Computed values

We ran rev-vdW-DF2//r²SCAN+rVV10 on the reaction Ru(dmbd)(CO)3 → C9H9O3Ru* + H* (by C-H scission; Ru(dmbd)(CO)3 = tricarbonyl(2,3-dimethylbutadiene)ruthenium) on clean Pt(111) surface (1.07 nm² periodic slab model) (remark: r2SCAN+rVV10 missed its lab check on barriers; its electronic state is in doubt; the adsorbed molecule has a nearly broken bond) and found that its activation energy from the adsorbed state is 0.56 eV.
When the etch step (*Si)3SiF + H2O(g) → (*Si)2SiF(OH) + *SiH (H2O breaking the Si-Si back bond) on slab of Si(111) whose top-layer atoms are each capped with one F (lateral cell size: 1.15 nm²) is calculated with RPBE//r²SCAN+rVV10 (remark: r2SCAN+rVV10 missed its lab check on barriers), the activation barrier relative to the adsorbed reactants is 1.53 eV, the ΔE‡ measured from the separated reactants is 1.80 eV, the backward activation energy E_a,b is 1.43 eV and the ΔE‡_overall (maximum of E_j − E_i with state j after state i) is 1.80 eV.
We ran HSE06-D3(BJ)//r²SCAN+rVV10 on the reaction Si2H6(g) → SiH3* + SiH3* (dissociative adsorption) at the two atoms of one dimer (bare Si and bare Si) on otherwise H-terminated Si0.5Ge0.5(001)-(2×1) (2.46 nm² simulation cell) (remark: r2SCAN+rVV10 missed its lab check on barriers; one random arrangement of the alloy) and found that its activation barrier relative to the adsorbed state is 0.39 eV, its apparent barrier referenced to separated reactants is -0.23 eV, its ΔE‡_rev is 2.59 eV and its overall barrier height, largest energy difference between any state and a later, higher one is 0.39 eV.
When the reaction O-InMe2* + O3 → O-InMe(OOOMe)* (oxidant's insertion; following O-H* + InMe3 → O-InMe2* + CH4; the grafted In is bonded to one O and one OH of the surface) on alpha-cristobalite SiO2 (101) surface, single silanol coverage 4.9 /nm² (1.63 nm² simulation cell) is calculated with ωB97M-V//r²SCAN+rVV10 (remark: not checked against measurements; one determinant describes ozone poorly; the surface has already gained unpaired spins), the activation barrier relative to the adsorbed state is 0.07 eV.
When the reaction O-H* + BCl3 → O-BCl2* + HCl (first ligand exchange) on Ge(100)-(2×1) with one OH and one H per dimer, all OH on the same side of the dimer row (1.28 nm² simulation cell) is calculated with ωB97M-V//r²SCAN+rVV10 with a CCSD(T) cluster correction (remark: r2SCAN+rVV10 missed its lab check on barriers), the activation barrier relative to the adsorbed state is 1.04 eV, the apparent barrier referenced to separated reactants is -0.45 eV and the reverse activation energy from the adsorbed products is 0.71 eV.
We ran ωB97M-V//r²SCAN+rVV10 with a CCSD(T) cluster correction on the reaction C2H2(g) → C2H2* (addition to dangling bonds; one C atom bonds to the bare site) at a bare Si atom on otherwise H-covered 4H-SiC(0001) (H on an adjacent Si, 0.98 nm² surface cell) (remark: r2SCAN+rVV10 missed its lab check on barriers) and found that its activation barrier relative to the adsorbed state is 0.15 eV, its apparent barrier referenced to separated reactants is -0.03 eV, its ΔE‡_rev is 1.16 eV and its overall barrier height, largest energy difference between any state and a later, higher one is 0.15 eV.
When the reaction Si-C + NH3 → Si-NH2 + H-C of one molecule with one Si-C bond in a-SiBCN (8 at.% H, Si28B24N54C8H10 supercell) (a single typical 1.88 Å bond between the attacked Si (bound to 3 N, 1 C) and the leaving C (bound to 1 B, 3 Si, angles to the bond 77°, 99°, 115°)) is calculated with PBE0-D3(BJ) on r²SCAN+rVV10 geometries (remark: barely checked against measurements; the glass is a bond-switching model; other bonds change too; this glass's gap and easiest reactions may be those of defects; probably about 0.2 eV too low, to judge by coupled cluster on molecules; the highest of 2 saddles; the H passes by way of another atom; includes the molecule's move from another atom, where it may react more easily; a higher saddle may lie on the way; the search may have missed a lower form), the E_act with respect to the molecule's most favorable state next to the bond is 3.87 eV.
When the reaction N-H* + MoCl5 → N-MoCl4* + HCl on amorphous Si2N2O with 1.7 NH2, 3.4 OH and 3.4 NH per nm² (1.18 nm² cell) is calculated with rev-vdW-DF2//r²SCAN+rVV10 (remark: r2SCAN+rVV10 missed its lab check on barriers; includes a surface proton's move; its edge-sharing tetrahedra may be unusually reactive; one patch of a glass that a learned potential made; the slab has a lower form), the activation energy from the adsorbed state is 0.89 eV.
When the etch step CH3F(g) → CH3 (on 1 O) + F (on 2 Zn) (CH3F breaking its C-F bond) on bare (10-10) surface of wurtzite ZnO (lateral cell size: 1.34 nm²) is calculated with RPBE//r²SCAN+rVV10 (remark: not checked against measurements), the activation barrier relative to the adsorbed reactants is 1.72 eV, the ΔE‡ measured from the separated reactants is 1.69 eV and the backward activation energy E_a,b is 2.53 eV.
When the reaction MoF6 → MoF6* (between the inhibitors) at a full inhibitor layer of butanethiol (bound by BuSH → C4H9S* + ½ H2; 5.6 per nm²), less one molecule per cell, on bare TiN(100) surface (1.78 nm² periodic slab model) is calculated with optB88-vdW//r²SCAN+rVV10 (remark: not checked against measurements; the adsorbed precursor is ionized, so this holds only at about one per cell; the inhibitors move aside, over an unknown barrier; the reference layer relaxed to a lower form; the top may be a constrained point on the way into the layer), the activation energy from the adsorbed state is 0.16 eV.
We ran rev-vdW-DF2//r²SCAN+rVV10 on the reaction HfCp2Me2 → Hf(C5H5)2Me* + Me* (HfCp2Me2 = bis(cyclopentadienyl)dimethylhafnium) at a full inhibitor layer of butylphosphonic acid (bound by BuPO3H2 → PC4H10O3* + ½ H2; 5.4 per nm²), less one molecule per cell, on clean W(110) surface (1.48 nm² periodic slab model) (remark: not checked against measurements; from a constrained structure, not a true saddle; its electronic state is in doubt; the inhibitors move aside, over an unknown barrier; the reference layer relaxed to a lower form) and found that its activation energy from the adsorbed state is 6.21 eV.
When the reaction BuSH → SBu* + H* (by S-H scission; BuSH = butanethiol) on Co(0001), with a full layer of H in fcc hollows (0.84 nm² cell) is calculated with r²SCAN+rVV10 (remark: this method missed its lab check on barriers), the activation energy from the adsorbed state is 0.81 eV and the transition-state energy referenced to the reactants at infinite separation is 0.23 eV.
We ran optB88-vdW//r²SCAN+rVV10 on the reaction SiMe2(C2H4CF3)(NMe2) → SiMe2(C2H4CF3)* + NMe2* (SiMe2(C2H4CF3)(NMe2) = (dimethylamino)dimethyl(3,3,3-trifluoropropyl)silane) on amorphous Al2O3 with 7.2 OH per nm² (1.11 nm² cell) (remark: r2SCAN+rVV10 missed its lab check on barriers; crowded by its periodic images; one patch of a glass that a learned potential made; other bonds change too; the slab has a lower form) and found that its activation energy from the adsorbed state is 1.54 eV and its transition-state energy referenced to the reactants at infinite separation is -0.04 eV.
We ran HSE06-D3(BJ)//r²SCAN+rVV10 with a CCSD(T) cluster correction on the etch step (*N)2(*NH)Si(OH) + HF(g) → (*N)(*NH)SiF(OH) + *NH (HF breaking the Si-N back bond (to *N)) on β-Si3N4(0001) with 6.0 NH2 and 6.0 NH per nm² (1.50 nm² cell) (remark: r2SCAN+rVV10 missed its lab check on barriers; a higher saddle may lie on the way) and found that its activation barrier relative to the adsorbed reactants is 2.13 eV, its ΔE‡ measured from the separated reactants is 1.47 eV and its backward activation energy E_a,b is 1.25 eV.
We ran r²SCAN+rVV10 on the etch step *ReF + *F → ReF2(g) (the Re is an adatom, and takes F from the terrace) on Re(0001) with 1.0 F per nm² on its terrace (1.05 nm² cell) (remark: not checked against measurements; a higher saddle may lie on the way) and found that its energy barrier is 0.72 eV and its reverse activation energy from the adsorbed products is 0.74 eV.
When the reaction Si-O + H2O → Si-OH + H-O of one molecule with one Si-O bond in vitreous ZrSiO4 (at one 1.64 Å bond chosen for a low-energy saddle point, where the Si under attack has 4 O neighbours and the leaving O has 1 Si and 2 Zr, its other bonds lying at 100° and 137° to this one) is calculated with r²SCAN on r²SCAN+rVV10 geometries (remark: barely checked against measurements; a learned potential made the glass; other bonds change too; probably about 0.2 eV too low, to judge by coupled cluster on molecules; the search is unsure in glasses with a metal; the highest of 2 saddles; includes the molecule's move from another atom, where it may react more easily; the attacked bond doesn't fully break), the E_act with respect to the molecule's most favorable state next to the bond is 1.19 eV.